First-principles data

[r2SCAN+rVV10] Sr4PdSe3 (P-6m2): volume = 30 Å³/atom
[r2SCAN+rVV10] cubic calcium metagermanate perovskite(221) slab (remark: perhaps lowered by a distortion): surface energy = 1.5 J m-2
[hybrid DFT (HSE06)] Y2Ni2O7 (Imma): theoretical bandgap energy = 1.6 eV
[DFT (r2SCAN)] La3GeC(001) slab (Pnma): surface energy = 0.8 J m-2